## Pt3Pd2Zn4 (P-3m1), neutral Va_{Zn} defect (next to 3 Pd, 4 Pt and 1 Zn), simulation box of 36 atoms
r2SCAN results
D(E) averaged from about 0.4 eV below to about 0.4 eV above EF: 0.327 states/eV per atom

## MnNiGe (Pnma), (001) surface, 3.5 Å film
PBEsol results
γ_surf: 1.87 J/m²

## fluorite-type cobalt disilicide (Fm-3m), Ga_{Co} defect, 1 in every 8 substituted
r2SCAN results
D(E) averaged from about 0.4 eV below to about 0.4 eV above EF: 0.215 states/eV per atom

## Hf6GaBi2 (P-62m), neutral Hf vacancy (11-fold site), 27-atom cell
r2SCAN results
D(E) averaged from about 0.4 eV below to about 0.4 eV above EF: 0.493 states/eV per atom

## Ta3Ru2Al (P4/mmm)
HSE06 results
D(E) averaged from about 0.4 eV below to about 0.4 eV above EF: 0.459 states/eV per atom

## La2Ni2GeSi (P-6m2), Pt_{Ni} defect (next to 3 Ge), 1 in every 8 substituted
optPBE-vdW results
substitution energy: -0.99 eV

## Sc2GeSe (R-3m), neutral Va_{Ge} defect, supercell size: 28 atoms, reference: pure elements
HSE06 results
remark: doubtful: it includes the strain energy of another functional's geometry
E_form: 2.13 eV

## lutetium orthotantalate (LuTaO4) (P21/c), neutral Va_{Lu} defect, simulation box of 48 atoms
PBEsol results
calculated width of the largest electronic gap close to EF: 3.314 eV
calculated HOMO-LUMO gap: 0.000 eV